[r2SCAN+rVV10] bare θ-TaN(0001), ending in Ta, C atom (in CH3O; bonded to 3 H and O) of reacted MeOH (split into CH3O (on Ta) and H (on Ta)), coverage 1.12 per nm² (remark: the surface is metastable, as it has a lower form; other products may be lower): interatomic distance between bonded C and H atoms = 1.09 Å, interatomic distance between bonded C and O atoms = 1.45 Å, vertical position with respect to the top non-H surface atom prior to adsorption = 2.8 Å
[r2SCAN+rVV10] hydroxylated monoclinic ZrO₂ (1̄11) facet with 4.5 μ-OH groups per nm², C atom (bonded to H, C and N; 1.6 Å above the adsorbate-free surface's top heavy atom) of intact adsorbed imidazole, coverage = 0.75/nm2: interatomic distance between bonded C and H atoms = 1.08 Å, r(C-C) = 1.36 Å, interatomic distance between bonded C and N atoms = 1.38 Å
[r2SCAN+rVV10] OH-terminated anatase TiO₂(001) (4.7 terminal OH nm⁻²), C atom (bonded to 2 H and 2 C; one of 2 alike) of intact adsorbed BuOH, coverage = 0.78/nm2 (remark: the real surface's full reconstruction is left out): interatomic distance between bonded C and H atoms = 1.10 Å, minimum bond distance r_min(C–C) = 1.52 Å, longest C–C bond = 1.53 Å, vertical position with respect to the top non-H surface atom prior to adsorption = 2.0 Å
[r2SCAN+rVV10] clean Co(0001), C atom (in C2H6Al; bonded to 3 H and Al; C-Al 1.95 Å) of the adsorbed product of the step AlHMe2 → AlMe2* + H*, coverage = 1.19/nm2 (remark: the product may have lower forms): interatomic distance between bonded C and H atoms = 1.09 Å, vertical position with respect to the top non-H surface atom prior to adsorption = 3.6 Å
[r2SCAN+rVV10] clean (100) surface of TiN, C atom (in C4H10O3P; bonded to 3 H and C) of reacted BuPO3H2 (split into C4H10O3P (on Ti) and H (on Ti)), coverage = 0.56/nm2 (remark: other products may be lower): interatomic distance between bonded C and H atoms = 1.09 Å, r(C-C) = 1.52 Å, vertical position with respect to the top non-H surface atom prior to adsorption = 6.1 Å
[r2SCAN+rVV10] SiO₂ (amorphous, 4.1 surface OH per nm²), C atom (in C6H16N2Zr; bonded to 2 H, N and C; one of 2 alike) of the adsorbed product of the step O-H* + O-Zr(NEtMe)3* → (O)2Zr(NEtMe)2* + HNEtMe (earlier: Zr(NEtMe)4 binds at O-H and loses NEtMe as HNEtMe), coverage = 0.69/nm2 (remark: one small patch, and a learned potential made the glass; the surface is metastable, as it has a lower form; the product may have lower forms): interatomic distance between bonded C and H atoms = 1.10 Å, interatomic distance between bonded C and N atoms = 1.46 Å, r(C-C) = 1.52 Å, vertical position with respect to the top non-H surface atom prior to adsorption = -0.3 Å
[r2SCAN+rVV10] clean Al(111), C atom (in CH3Al; bonded to 3 H and Al) of the adsorbed product of the step AlMe2* → AlMe* + Me* (earlier: AlMe3 monomer dissociates at its bond to Me), coverage = 0.91/nm2 (remark: the product may have lower forms): interatomic distance between bonded C and H atoms = 1.09 Å, interatomic distance between bonded C and Al atoms = 1.95 Å, vertical position with respect to the top non-H surface atom prior to adsorption = 3.9 Å
[r2SCAN+rVV10] Ta₂O₅ (amorphous, 4.7 surface OH per nm²), C atom (bonded to 2 H, C and S) of intact adsorbed EtSH, coverage = 0.79/nm2 (remark: one small patch, and a learned potential made the glass; the surface is metastable, as it has a lower form): interatomic distance between bonded C and H atoms = 1.09 Å, r(C-C) = 1.52 Å, interatomic distance between bonded C and S atoms = 1.83 Å, vertical position with respect to the top non-H surface atom prior to adsorption = -0.5 Å
[r2SCAN+rVV10] Si(100)(2×1) with 0.5 ML OH and 0.5 ML H paired on each dimer, with OH confined to one side of the row, C atom (in C6H19AlN3; bonded to 3 H and N; C-N 1.48 Å; one of 2 alike) of reacted Al(NMe2)3 (turned into C6H19AlN3 (with H from the slab, on O)), coverage = 0.85/nm2 (remark: the surface is metastable, as it has a lower form; other products may be lower): interatomic distance between bonded C and H atoms = 1.09 Å, vertical position with respect to the top non-H surface atom prior to adsorption = 1.7 Å
[r2SCAN+rVV10] InGaZnO₄ (amorphous, 6.9 surface OH per nm²), C atom (in C2H5Al; bonded to 3 H and C) of the adsorbed product of the step O-H* + O-AlEt2* → (O)2AlEt* + C2H6 (earlier: AlEt3 monomer binds at O-H and loses Et as C2H6), coverage = 0.86/nm2 (remark: one small patch, and a learned potential made the glass; the surface is metastable, as it has a lower form; the product may have lower forms): interatomic distance between bonded C and H atoms = 1.10 Å, r(C-C) = 1.54 Å, vertical position with respect to the top non-H surface atom prior to adsorption = 0.9 Å
[r2SCAN+rVV10] clean Rh(111), C atom (in CH3; bonded to 3 H, and to Rh of the surface) of the adsorbed product of the step SiMe3* → SiMe2* + Me* (earlier: SiMe3(NMe2) dissociates at its bond to NMe2), coverage = 1.01/nm2 (remark: the product may have lower forms): interatomic distance between bonded C and H atoms = 1.09 Å, carbon–rhodium bond distance to the surface = 2.07 Å, vertical position with respect to the top non-H surface atom prior to adsorption = 2.2 Å